Computed values

r2SCAN meta-GGA run on amorphous In-Ga oxide (In:Ga = 2:1), O atom (bonded to 3 In; 2.99 Å from the defect) at an O vacancy holding one H (charge -1; as H on metal; the missing O was bonded to 2 In and 1 Ga; nearest metals In at 1.9 Å, In at 2.0 Å, Ga at 2.8 Å, In at 3.4 Å and In at 3.4 Å) (remark: such values missed their lab check; a learned potential made the glass; it may ionize in a larger cell; metals trap two of the electrons, and in HSE06 such forms are almost never as stable as charge +1; includes a lasting rearrangement of the glass) finished: ¹⁷O quadrupolar coupling constant C_Q = 2.18 MHz, electric field gradient asymmetry parameter = 0.79
r2SCAN meta-GGA run on amorphous In-Zn mixed oxide with a molar In-to-Zn ratio of 2:1, O atom (bonded to 2 In and 1 Zn at 2.04 to 2.12 Å), quenched, defect-free, sample ID 4 (remark: such values missed their lab check; a learned potential made the glass; the sign means little, as η is near 1) finished: ¹⁷O quadrupolar coupling constant C_Q = 5.02 MHz, electric field gradient asymmetry parameter = 0.92
LAK on r2SCAN geometries run on amorphous In-Zn oxide (In:Zn = 1:3), O atom (bonded to 4 Zn; 2.87 Å from the defect) at interstitial H (charge -1; as H on metal; nearest metals Zn at 1.6 Å, In at 1.9 Å, Zn at 2.4 Å, Zn at 3.1 Å and Zn at 3.4 Å) (remark: such values missed their lab check; a learned potential made the glass; usually not the lowest form at this charge) finished: ¹⁷O quadrupolar coupling constant C_Q = 2.90 MHz
LAK on r2SCAN geometries run on amorphous In-Zn mixed oxide with a molar In-to-Zn ratio of 1:1, O atom (bonded to 3 In; to 3 In and 1 Zn without the defect; 2.60 Å from the defect) at an O vacancy holding one H (charge -1; as H on metal; the missing O was bonded to 1 In and 2 Zn; nearest metals Zn at 1.8 Å, In at 2.4 Å, Zn at 2.4 Å, In at 3.4 Å and Zn at 3.7 Å) (remark: such values missed their lab check; a learned potential made the glass; it may ionize in a larger cell; metals trap two of the electrons, and in HSE06 such forms are almost never as stable as charge +1) finished: ¹⁷O quadrupolar coupling constant C_Q = 5.22 MHz
LAK on r2SCAN geometries run on amorphous In-Zn mixed oxide with a molar In-to-Zn ratio of 5:1, O atom (bonded to 3 In; 3.05 Å from the defect) at interstitial H (charge -1; as H on metal; nearest metals In at 1.8 Å, In at 2.3 Å, In at 2.4 Å, In at 3.6 Å and In at 3.7 Å) (remark: such values missed their lab check; a learned potential made the glass; usually not the lowest form at this charge; includes a lasting rearrangement of the glass) finished: ¹⁷O quadrupolar coupling constant C_Q = 4.58 MHz
r2SCAN meta-GGA run on amorphous Ga-Zn mixed oxide with a molar Ga-to-Zn ratio of 1:5, O atom (bonded to 1 Ga and 2 Zn; 2.51 Å from the defect) at an O vacancy (charge +2; the missing O was bonded to 1 Ga and 3 Zn; nearest metals Zn at 2.0 Å, Zn at 2.4 Å, Zn at 2.6 Å, Ga at 2.6 Å and Zn at 3.0 Å) (remark: such values missed their lab check; a learned potential made the glass) finished: ¹⁷O quadrupolar coupling constant C_Q = 3.36 MHz, electric field gradient asymmetry parameter = 0.39
LAK on r2SCAN geometries run on amorphous In-Ga oxide (In:Ga = 1:5), O atom (bonded to 3 Ga; 3.58 Å from the defect) at an O vacancy (charge +2; the missing O was bonded to 1 In and 2 Ga; nearest metals In at 2.3 Å, Ga at 2.5 Å, Ga at 2.9 Å, Ga at 3.1 Å and Ga at 3.3 Å) (remark: such values missed their lab check; a learned potential made the glass; includes a lasting rearrangement of the glass) finished: ¹⁷O quadrupolar coupling constant C_Q = 5.45 MHz
r2SCAN meta-GGA run on amorphous In-Zn mixed oxide with a molar In-to-Zn ratio of 1:2, O atom (bonded to 2 In and 1 Zn; to 2 In and 2 Zn without the defect; 2.71 Å from the defect) at interstitial H (charge +1; as a hydroxyl; nearest metals Zn at 2.3 Å, In at 2.7 Å, Zn at 2.8 Å, In at 2.9 Å and Zn at 3.0 Å) (remark: such values missed their lab check; a learned potential made the glass; includes a lasting rearrangement of the glass) finished: ¹⁷O quadrupolar coupling constant C_Q = 5.05 MHz, electric field gradient asymmetry parameter = 0.17
r2SCAN meta-GGA run on amorphous Ga-Zn oxide (Ga:Zn = 5:1), O atom (bonded to 3 Ga; 2.26 Å from the defect) at an O vacancy (charge +2; the missing O was bonded to 3 Ga; nearest metals Ga at 1.8 Å, Ga at 2.0 Å, Ga at 2.4 Å, Ga at 3.2 Å and Ga at 3.2 Å) (remark: such values missed their lab check; a learned potential made the glass) finished: ¹⁷O quadrupolar coupling constant C_Q = 5.14 MHz, electric field gradient asymmetry parameter = 0.55
HSE06 on r2SCAN geometries run on amorphous In-Ga mixed oxide with a molar In-to-Ga ratio of 1:1, O atom (bonded to 2 In and 2 Ga; 3.26 Å from the defect) at an O vacancy (charge +2; the missing O was bonded to 1 In and 3 Ga; nearest metals Ga at 2.2 Å, Ga at 2.3 Å, Ga at 2.3 Å, In at 2.7 Å and Ga at 3.0 Å) (remark: such values missed their lab check; a learned potential made the glass; the sign means little, as η is near 1) finished: ¹⁷O quadrupolar coupling constant C_Q = -1.94 MHz
r2SCAN meta-GGA run on amorphous multicomponent oxide with In, Ga and Zn cations in a mole ratio of 3:1:1, O atom (bonded to 2 In and 1 Zn at 2.01 to 2.08 Å), quenched, defect-free, sample ID 5 (remark: such values missed their lab check; a learned potential made the glass) finished: ¹⁷O quadrupolar coupling constant C_Q = 6.16 MHz, electric field gradient asymmetry parameter = 0.24
HSE06 on r2SCAN geometries run on amorphous multicomponent oxide with In, Ga and Zn cations in a mole ratio of 2:3:1, O atom (bonded to 1 In and 2 Ga at 1.88 to 2.13 Å), quenched, defect-free, sample ID 5 (remark: such values missed their lab check; a learned potential made the glass) finished: ¹⁷O quadrupolar coupling constant C_Q = 6.18 MHz